First-principles data

monoclinic Sn₃SiGe₄ [Cm], +1% biaxial strain in the (001) plane; PBE; calculated VBM–CBM gap 0.00 eV
TiReS₃Se, 2D form; rVV10; mean density of states in a window of roughly ±0.2 eV centred on EF 0.326 states/eV per atom
SiS2-type BeCl₂; GW (G₀W₀@PBE); calculated smallest direct gap 9.435 eV
tetragonal In₂MoO₆ [P4₂/mnm], on the lattice of Ga2MoO6; r2SCAN; calculated VBM–CBM gap 1.94 eV